{"formula": "ordered SiSe1.5S0.5", "sg": "P1", "xc": "LDA", "remark": "doubtful: it includes the strain energy of another functional's geometry", "energy of mixing from SiSe2 and SiS2 in the C2/c structure [meV/atom]": 4.116}